DFT results

| Formula | Symmetry | System | Method | Result |
|---|---|---|---|---|
| Ru2PtGa3 | - | (010) film, about 13 Å thick ({110} on the underlying cubic axes), with Ir for the outermost Ru | HSE06 hybrid DFT | calculated band gap 0.00 eV |
| AgBr3(11-20) surface | R-3m | 4.2 Å thick film | HSE06 hybrid DFT | surface energy γ 0.02 J m⁻² |